[a search for hops corrected in HSE06 (with a learned potential, which alone relaxed some or all structures)] orthorhombic calcium titanium trioxide, ion: O, by: vacancy, directions: 1 (remark: here with no correction for the supercell's size): V_O hopping barrier E_mig for the easiest percolating pathway at the HSE06 level = 0.38 eV
[HSE06 (on a learned potential's structures, which DFT didn't relax again where its forces were small, with any size correction from that potential's own relaxations, and in HSE06's lattice)] rhombohedral Ca7Ta8O27 [R3m], ion: O, by: vacancy, directions: 1: V_O hopping barrier E_mig for the easiest percolating pathway at the HSE06 level = 3.55 eV
[HSE06 (on a learned potential's structures, which DFT didn't relax again where its forces were small, with any size correction from that potential's own relaxations, and in HSE06's lattice)] rhombohedral lithium metaarsenate [R3c], ion: O, by: vacancy, directions: 1: V_O hopping barrier E_mig for the easiest percolating pathway at the HSE06 level = 0.50 eV
[HSE06 (on a learned potential's structures, which DFT didn't relax again where its forces were small, with any size correction from that potential's own relaxations, and in HSE06's lattice)] rhombohedral La3ScO6 [R-3] (remark: here with no correction for the supercell's size): V_O hopping barrier E_mig for the easiest percolating pathway at the HSE06 level = 0.70 eV
[a search for hops corrected in HSE06 (with a learned potential, which alone relaxed some or all structures)] bixbyite aluminum(III) oxide [Ia-3], ion: O, by: vacancy, directions: 1: V_O hopping barrier E_mig for the easiest percolating pathway at the HSE06 level = 0.64 eV
[HSE06 (on a learned potential's structures, which DFT didn't relax again where its forces were small, with any size correction from that potential's own relaxations, and in HSE06's lattice)] rhombohedral GaAlO3 [R3c], ion: O, by: vacancy, directions: 1 (remark: here with no correction for the supercell's size): V_O hopping barrier E_mig for the easiest percolating pathway at the HSE06 level = 1.48 eV
[HSE06 (on a learned potential's structures, which DFT didn't relax again where its forces were small, with any size correction from that potential's own relaxations, and in HSE06's lattice)] trigonal Al2Cr4O9 [P-3c1] (remark: here with no correction for the supercell's size): V_O hopping barrier E_mig for the easiest percolating pathway at the HSE06 level = 1.50 eV
[a search for hops corrected in HSE06 (with a learned potential, which alone relaxed some or all structures)] CdTiO3 [Pnma], ion: O, by: vacancy, directions: 1: V_O hopping barrier E_mig for the easiest percolating pathway at the HSE06 level = 0.38 eV
[a search for hops corrected in HSE06 (with a learned potential, which alone relaxed some or all structures)] double perovskite barium yttrium tantalate [Fm-3m], ion: O, by: vacancy, directions: 1: V_O hopping barrier E_mig for the easiest percolating pathway at the HSE06 level = 1.03 eV
[a search for hops corrected in HSE06 (with a learned potential, which alone relaxed some or all structures)] trigonal CuZn2ScO4 [P-3m1], ion: O, by: vacancy, directions: 1 (remark: here with no correction for the supercell's size): V_O hopping barrier E_mig for the easiest percolating pathway at the HSE06 level = 0.37 eV
[HSE06 (on a learned potential's structures, which DFT didn't relax again where its forces were small, with any size correction from that potential's own relaxations, and in HSE06's lattice)] tetragonal magnesium ditantalate [I4_1/amd], ion: O, by: vacancy, directions: 1 (remark: here with no correction for the supercell's size): V_O hopping barrier E_mig for the easiest percolating pathway at the HSE06 level = 0.42 eV
[a search for hops corrected in HSE06 (with a learned potential, which alone relaxed some or all structures)] La2FeAlO6 [R32], ion: O, by: vacancy, directions: 1 (remark: here with no correction for the supercell's size): V_O hopping barrier E_mig for the easiest percolating pathway at the HSE06 level = 0.38 eV